Simulation summary

[r²SCAN] ZrMoB2 in Amm2: density of states at the Fermi level = 0.15 per eV per atom
[r²SCAN] tetragonal CaYPt₄Si₄ in #99: density of states at the Fermi level = 0.41 per eV per atom
[r²SCAN] orthorhombic Ba₄Pt₅P₅ in #63: density of states at the Fermi level = 0.36 per eV per atom
[r2SCAN+U] orthorhombic Sr₄Ti₄O₁₁ in #25: density of states at the Fermi level = 0.21 per eV per atom
[r²SCAN] orthorhombic LiGdSi₂ in #62: density of states at the Fermi level = 0.29 per eV per atom
[r2SCAN+rVV10] rhombohedral TaP₂Se₆ in #146: density of states at the Fermi level = 0.37 per eV per atom
[r²SCAN] Ta6Mo3Fe in P21/m: density of states at the Fermi level = 0.64 per eV per atom
[r²SCAN] tetragonal LaNiRhGaP in #129: density of states at the Fermi level = 0.57 per eV per atom
[r²SCAN] tetragonal MgCoSi in #129: density of states at the Fermi level = 0.39 per eV per atom
[r²SCAN] h-HfRuP: density of states at the Fermi level = 0.70 per eV per atom
[r²SCAN] orthorhombic SrMnZr₂N₄ in #63: density of states at the Fermi level = 0.16 per eV per atom
[r²SCAN] rhombohedral Ba₂Pd₆BSb in #166: density of states at the Fermi level = 0.44 per eV per atom
[r²SCAN] orthorhombic Mg₈NiSn₂ in #71: density of states at the Fermi level = 0.31 per eV per atom
[r²SCAN] monoclinic Hf₄ZrMo in #12: density of states at the Fermi level = 1.09 per eV per atom
[r²SCAN] cubic LiPdPt₆ in #225: density of states at the Fermi level = 1.05 per eV per atom
[r²SCAN] hexagonal ErZnAl in #194: density of states at the Fermi level = 0.60 per eV per atom
[r²SCAN] monoclinic Ca₃Au₄In₇ in #12: density of states at the Fermi level = 0.36 per eV per atom
[r²SCAN] La8In2Bi in C2/m: density of states at the Fermi level = 1.09 per eV per atom
[r²SCAN] Sc5Pd4Ag in P4/mmm: density of states at the Fermi level = 0.67 per eV per atom
[r²SCAN] tetragonal Pd₉ZnIn₂ in #123: density of states at the Fermi level = 0.84 per eV per atom
[r²SCAN] monoclinic ZrMo₂Mn₉ in #8: density of states at the Fermi level = 0.64 per eV per atom
[r²SCAN] orthorhombic ScPdSi in #62: density of states at the Fermi level = 0.49 per eV per atom
[r²SCAN] rhombohedral Cs₄Au₇Sn₂ in #166: density of states at the Fermi level = 0.24 per eV per atom
[r²SCAN] U2MnCo3Si4 in P-4m2: density of states at the Fermi level = 0.60 per eV per atom
[r²SCAN] Ag2NiO2 in C2/m: density of states at the Fermi level = 0.32 per eV per atom
[r2SCAN+rVV10] orthorhombic BaAgAmSe₃ in #63: density of states at the Fermi level = 0.54 per eV per atom
[r²SCAN] tetragonal Sc₅Co₄Al in #123: density of states at the Fermi level = 0.43 per eV per atom
[r²SCAN] La2Rh3PtGa4 in P-4m2: density of states at the Fermi level = 0.50 per eV per atom
[r²SCAN] orthorhombic Dy₁₁Ni₄In₉ in #65: density of states at the Fermi level = 0.50 per eV per atom
[r²SCAN] PdPtAgAl in P4mm: density of states at the Fermi level = 0.25 per eV per atom
[r²SCAN] orthorhombic Ca₂RhPdP₂ in #26: density of states at the Fermi level = 0.44 per eV per atom
[r²SCAN] tetragonal SrPd₂GaGe in #129: density of states at the Fermi level = 0.54 per eV per atom